DFT results

rhombohedral Ga7As4Sb3 (space group R3m, No. 160)
functional: MACE-MPA-0 (machine-learned potential)
enthalpy of formation: -0.2 eV atom⁻¹